Computed values

Sr₅Mg₂₁Ge₁₅ (space group P4/m, #83) was studied in DFT-r2SCAN, where its mass density equals 3.66 g/cm^3, its formation energy with respect to competing phases equals 36 meV atom⁻¹, its crystal binding energy relative to isolated atoms equals 2.94 eV per atom and its Fermi-level density of states equals 0.05 per eV per atom. Within DFT-r2SCAN, K₃SbO₄ (space group P2/c, #13) is found to have a mass density of 3.88 g/cm^3, a formation energy with respect to competing phases of 37 meV atom⁻¹ and a crystal binding energy relative to isolated atoms of 3.76 eV per atom. Ba₄Ga₂HfTeO₁₂ (space group R-3m, #166) was studied in HSEsol, where its mass density equals 7.57 g/cm^3 and its formation energy with respect to competing phases equals 18 meV atom⁻¹. K₂AlICl₄ (space group Pbcm, #57) was studied in r²SCAN+rVV10, where its mass density equals 2.40 g/cm^3, its formation energy with respect to competing phases equals 33 meV atom⁻¹ and its crystal binding energy relative to isolated atoms equals 3.49 eV per atom. Mg₁₅PdGa₃₂O₆₄ (space group C2/m, #12) was studied in DFT-r2SCAN, where its mass density equals 5.43 g/cm^3, its formation energy with respect to competing phases equals 22 meV atom⁻¹ and its crystal binding energy relative to isolated atoms equals 5.00 eV per atom. MgHfPd (space group P4/nmm, #129) was studied in DFT-PBEsol, where its mass density equals 9.45 g/cm^3, its formation energy with respect to competing phases equals -14 meV atom⁻¹ and its Fermi-level density of states equals 0.50 per eV per atom. Within DFT-r2SCAN, Ba2Zr6N9 (space group P-1) is found to have a mass density of 6.11 g/cm^3, a formation energy with respect to competing phases of -13 meV atom⁻¹, a crystal binding energy relative to isolated atoms of 6.49 eV per atom and a Fermi-level density of states of 0.17 per eV per atom. Li₂SrSiO₄ (space group P3₁21, #152) was studied in DFT-r2SCAN, where its mass density equals 3.56 g/cm^3, its formation energy with respect to competing phases equals -20 meV atom⁻¹ and its crystal binding energy relative to isolated atoms equals 5.50 eV per atom. Nb₃MoBS₄ (space group I4/mcm, #140) was studied in DFT-r2SCAN, where its mass density equals 3.25 g/cm^3, its formation energy with respect to competing phases equals 168 meV atom⁻¹, its crystal binding energy relative to isolated atoms equals 5.74 eV per atom and its Fermi-level density of states equals 0.34 per eV per atom. Within r²SCAN+rVV10, MoTeSe (space group Pnnm) is found to have a mass density of 7.21 g/cm^3, a formation energy with respect to competing phases of 10 meV atom⁻¹ and a crystal binding energy relative to isolated atoms of 4.26 eV per atom. Within r²SCAN+rVV10, K2PbCdSe4 (space group I-42m) is found to have a mass density of 5.24 g/cm^3, a formation energy with respect to competing phases of 44 meV atom⁻¹ and a crystal binding energy relative to isolated atoms of 3.02 eV per atom. Ru₂Nb₃O₁₀ (space group P4₂/mnm, #136) was studied in DFT-r2SCAN, where its mass density equals 6.28 g/cm^3, its formation energy with respect to competing phases equals 14 meV atom⁻¹, its crystal binding energy relative to isolated atoms equals 6.31 eV per atom and its Fermi-level density of states equals 0.20 per eV per atom. MgGa₂SiN₄ (space group I-42m, #121) was studied in DFT-r2SCAN, where its mass density equals 4.69 g/cm^3, its formation energy with respect to competing phases equals 29 meV atom⁻¹ and its crystal binding energy relative to isolated atoms equals 4.87 eV per atom. PtAg₃ (space group Pm-3m, #221) was studied in DFT-r2SCAN, where its mass density equals 12.95 g/cm^3, its crystal binding energy relative to isolated atoms equals 3.59 eV per atom and its Fermi-level density of states equals 0.30 per eV per atom. Within DFT-r2SCAN, chalcopyrite BeGeAs₂ is found to have a mass density of 4.86 g/cm^3, a formation energy with respect to competing phases of -66 meV atom⁻¹ and a crystal binding energy relative to isolated atoms of 3.60 eV per atom. Mg₂ScSbN₄ (space group P2/c, #13) was studied in r²SCAN+rVV10, where its mass density equals 5.23 g/cm^3, its formation energy with respect to competing phases equals 28 meV atom⁻¹ and its crystal binding energy relative to isolated atoms equals 4.72 eV per atom. Y₃Ge₂Si (space group Cmcm, #63) was studied in DFT-r2SCAN, where its mass density equals 5.44 g/cm^3, its formation energy with respect to competing phases equals 2 meV atom⁻¹, its crystal binding energy relative to isolated atoms equals 5.08 eV per atom and its Fermi-level density of states equals 0.45 per eV per atom. Within r²SCAN+rVV10, Tl₃SbS₃ (space group R3m, #160) is found to have a mass density of 7.06 g/cm^3, a formation energy with respect to competing phases of 55 meV atom⁻¹ and a crystal binding energy relative to isolated atoms of 3.10 eV per atom. BiBO₃ (space group Cc, #9) was studied in DFT-r2SCAN, where its mass density equals 6.92 g/cm^3, its formation energy with respect to competing phases equals 4 meV atom⁻¹ and its crystal binding energy relative to isolated atoms equals 5.38 eV per atom. Within DFT-r2SCAN, Ta₂FeNiGe₂ (space group Pmn2₁, #31) is found to have a mass density of 12.15 g/cm^3, a formation energy with respect to competing phases of 21 meV atom⁻¹, a crystal binding energy relative to isolated atoms of 5.85 eV per atom and a Fermi-level density of states of 0.35 per eV per atom. orthorhombic GeSe was studied in r²SCAN+D4, where its mass density equals 5.23 g/cm^3 and its formation energy with respect to competing phases equals 18 meV atom⁻¹. As measured, it has a density of 5.6 g/cm³ (orthorhombic, 298 K). Within DFT-r2SCAN, TlV₄Se₆S₂ (space group Cm, #8) is found to have a mass density of 4.87 g/cm^3, a formation energy with respect to competing phases of 25 meV atom⁻¹, a crystal binding energy relative to isolated atoms of 4.11 eV per atom and a Fermi-level density of states of 0.10 per eV per atom. Within r²SCAN+rVV10, PtInTe (space group Pbca) is found to have a mass density of 10.64 g/cm^3, a formation energy with respect to competing phases of -23 meV atom⁻¹, a crystal binding energy relative to isolated atoms of 4.30 eV per atom and a Fermi-level density of states of 0.04 per eV per atom. Cs3CuMgSF4 (space group P21/m) was studied in DFT-r2SCAN, where its mass density equals 3.67 g/cm^3, its formation energy with respect to competing phases equals 75 meV atom⁻¹ and its crystal binding energy relative to isolated atoms equals 3.95 eV per atom.